First-principles data

amorphous gallium-zinc oxide (1:2 Ga:Zn), Zn atom (neighbours O at 1.88, 1.92 and 2.05 Å; nearest metal Zn at 2.66 Å; 2.2 Å from the defect) at an O vacancy (charge +1; the missing O was bonded to 1 Ga and 2 Zn; nearest metals Ga at 1.9 Å, Zn at 2.2 Å, Zn at 2.3 Å, Zn at 3.3 Å and Zn at 3.4 Å); HSE06 on r2SCAN geometries (remark: a learned potential made the glass; this form is never the stable one in HSE06); s-orbital spin population in the atom's PAW sphere 0.005 electrons; atomic p spin population (PAW sphere) 0.009 electrons; d contribution to the atomic spin moment inside the PAW sphere 0.006 electrons
amorphous gallium-zinc oxide (5:1 Ga:Zn), O atom (of a hydroxyl; neighbours Ga at 1.96 Å (which has 5 O), Ga at 1.98 Å (5 O); H at 0.969 Å; 0.97 Å from the defect) at interstitial H (charge -1; as a hydroxyl; nearest metals Ga at 2.3 Å, Ga at 2.4 Å, Ga at 2.4 Å, Ga at 2.9 Å and Ga at 3.0 Å); LAK ΔSCF on r2SCAN geometries (remark: a learned potential made the glass; metals trap two of the electrons, and in HSE06 such forms are almost never as stable as charge +1; without the cell's charged background, about 0.2 eV higher per unit of positive charge); core-electron binding energy shift ΔCEBE of O 1s from the O mean in the defect-free film 0.50 eV
am-Ga$_{2}$O$_{3}$, O atom (bonded to 3 Ga; 3.99 Å from the defect) at an O vacancy holding one H (charge +1; as H on metal; the missing O was bonded to 3 Ga; nearest metals Ga at 1.8 Å, Ga at 1.8 Å, Ga at 2.6 Å, Ga at 3.1 Å and Ga at 3.4 Å); LAK on r2SCAN geometries (remark: such values missed their lab check; a learned potential made the glass); ¹⁷O C_Q 5.65 MHz
reduced-density amorphous InGaZnO$_{4}$ (ρ = 4.75 g cm⁻³), O atom (bonded to 2 Ga and 1 Zn; 3.45 Å from the defect) at interstitial H (charge +1; as a hydroxyl; nearest metals Ga at 2.5 Å, Ga at 2.5 Å, Zn at 2.6 Å, In at 2.9 Å and In at 3.2 Å); r²SCAN (remark: not checked against measurements; a learned potential made the glass; the structure isn't a minimum in HSE06; without the cell's charged background, about 0.2 eV higher per unit of positive charge; with the core hole its sign may differ); initial-state oxygen 1s core-electron binding energy minus its mean value in the film without defects 0.30 eV; O 1s binding energy shift without final-state effects, relative to the same atom in the absence of the defect 0.15 eV
W3NiB3 (space group Cmcm), r2SCAN structure, axes a < b < c; r2SCAN + SOC + Boltzmann transport with a constant relaxation time (remark: the same calculation in r2SCAN missed its lab check on Hall coefficients for a constant mean free path); ordinary low-field Hall coefficient R$_{H}$ for B ∥ a at 295 K (negative for electrons) -3.57 ×10⁻¹⁰ m³/C; low-field Hall coefficient R$_{0}$ for H ∥ b at T = 295 K -1.33 ×10⁻¹⁰ m³/C; ordinary weak-field Hall coefficient at 295 K with the field along the c axis (negative for electron-like carriers) -4.45 ×10⁻¹⁰ m³/C; 295 K ordinary Hall coeff. (low field, avg. over directions, − for electrons, + for holes) -3.12 ×10⁻¹⁰ m³/C
the gas-phase ligand exchange AlF3 + AlI3 → AlF2I + AlFI2; ωB97M-V//ωB97X-D3(BJ) (remark: not checked against measurements); enthalpy change of the reaction at 298 K 0.8 kJ mol⁻¹; ΔG of reaction at 100 °C and 1 bar -8.4 kJ mol⁻¹; ΔG of reaction at 200 °C and 1 bar -11.3 kJ mol⁻¹; ΔG of reaction at 300 °C and 1 bar -14.3 kJ mol⁻¹; ΔG of reaction at 400 °C and 1 bar -17.3 kJ mol⁻¹
gaseous Mn(CO)4⁺, quintet, cation of: tetracarbonylmanganese; ωB97X-D3(BJ) (remark: a ground state's spin is unsure); Hirshfeld atomic charge of Mn 0.25 e; Hirshfeld fragment charge of each CO ligand 0.19 e; Hirshfeld ρ$_{s}$(Mn) 3.68; Hirshfeld spin population ρ$_{s}$ of each carbonyl 0.08
gas-phase reaction of Ni(dmap)2 with atomic hydrogen to give Ni(CH$_{3}$N(CH$_{3}$)CH$_{2}$C(CH$_{3}$)O)(dmap) and H$_{2}$, dmap: 1-dimethylamino-2-propoxide; ωB97X-D3(BJ); Hirshfeld partial charge on the Ni atom of the first product -0.02 e; length of the hydrogen–hydrogen bond formed in the second reaction product 0.76 Å; Mayer bond order of the new H-H bond in the second product 1.00
substrate-free Hf$_{0.5}$Zr$_{0.5}$O$_{2}$ film 6 cation layers thick, cut parallel to the (010) plane of the monoclinic P21/c crystal, hafnium planes alternating with zirconium planes, each surface having 1 oxygen atom(s) per 27 Å² cell replaced with 2 chlorine atoms apiece; r2SCAN+rVV10 (remark: not checked against measurements); in-plane surface stress τ in the direction of the 5.11 Å cell vector (positive in tension) -2.90 N/m; surface stress τ transverse to the 5.11 Å unit-cell edge (τ > 0 tensile) -2.01 N/m; unsigned shear surface stress along the cell's 5.11 Å side 0.30 N/m
(101) surface of α-cristobalite SiO$_{2}$ with a single-silanol density of 4.9 nm⁻², C atom (in C9H17HfN2O3; bonded to 3 H and N; one of 3 alike) of the adsorbed product of the step O-Hf(C5H5)(NMe2)2* + O3 → O-Hf(C5H5)(NMe2)(NMeCH2-OOOH)* (earlier: HfCp(NMe2)3 binds at O-H and loses NMe2 as HNMe2), surface concentration Γ = 0.61 nm⁻²; r2SCAN on r2SCAN+rVV10 geometries (remark: the product may have lower forms); ground-state Bader charge of C 0.35 e; net Bader charge of the core-ionized carbon atom, core-hole charge included -0.78 e; Bader electrons gained by the adsorbate upon core-hole creation (overestimates the charge transfer) 0.10; spread of the C 1s initial-state shifts across like atoms (highest minus lowest) 0.18 eV
regular O atom near the a-HfO$_{2}$/a-InGaZn$_{4}$O$_{7}$ interface, 5.4 Å into the amorphous HfO2 from interface 1, total charge +1, reaction: O-H → H on another O, sought towards the channel's middle; HISS + transition-state theory with a kT/h prefactor (remark: one path at one site in one model; not checked against measurements); log10 of the backward rate constant in s⁻¹, including ZPE correction, at 125 °C 3.8; log10 of the backward rate constant in s⁻¹, including ZPE correction, at 400 °C 7.8
F⁻ attack on a Si(OSiH$_{3}$)$_{3}$-OH cluster representing SiO$_{2}$ with Si–O bond rupture in aqueous medium, 1 M etchant, 3 more waters treated explicitly, associative channel; r2SCAN-D4/SMD//B3LYP-D4 (remark: this method missed its lab check); largest free energy barrier at 25 °C measured from the reactants or any preceding minimum 78.9 kJ mol⁻¹; log10 of the pseudo-first-order Eyring rate constant per bond in s⁻¹ at 25 °C and 1 mol/L etchant -1.0
Ca-Ta co-doped wurtzite GaN with 8.33% Ca and 4.17% Ta on the cation sites, unstressed, one Ga$_{42}$Ca$_{4}$Ta$_{2}$N$_{48}$ SQS, uniform polarity inversion across the flat-layer hexagonal state; r2SCAN+rVV10; volume per cation at the transition state 23.06 Å^3; (c/a)_TS 1.384; computed band-gap energy (at the transition state) 1.72 eV
cleavage of the Fe(CO)$_{2}$–Br bond in gas-phase FeBr(CO)$_{2}$; CCSD(T)//ωB97X-D3(BJ) (remark: not checked against measurements; a ground state's spin is unsure; spin-contaminated); bond dissociation energy (BDE) at 0 K 3.44 eV
the aqueous cleavage of the Sn-O bond of Sn(CH3)(OH)2-OSn(OH)2CH3 (a cluster model of a tin-oxo resist) by H2SO4, 3 further explicit waters, etchant at 1 mol/L, its parts already together, a path on which the metal first binds the new group; LC-ωPBE-D3(BJ)/SMD//B3LYP-D4 (remark: this method missed its lab check; the change with temperature is unreliable; the metal has fewer neighbors than in many solids, so may react far more easily than its film; the metal may hold too few waters; ωB97M-V's barriers on metals are below measured ones; forms with a further bridge, which can be much lower, were left out); log10(k$_{Eyring}$/s⁻¹) per bond at 80 °C with 1 mol/L pre-associated etchant 8.6; log10(k$_{Eyring}$/s⁻¹) per bond at 160 °C with 1 mol/L pre-associated etchant 9.3
tetragonal strontium titanium oxide (space group I4/mcm), (V$_{Sr}$–V$_{O}$) defect complex, charge +1, spin 1/2, on the O site with 4 Sr and 2 Ti at a mean 2.49 Å, about C1 symmetry, nucleus: Sr with 11 O at 2.58 to 2.82 Å, 2.58 Å from the atom with the most spin; r2SCAN on HSE06 geometries (remark: this charge is never the stable one; some of the distortion may be the host's own); nuclear quadrupole coupling constant of ⁸⁷Sr -24.0 MHz; Voronoi spin population of the atom -0.003 electrons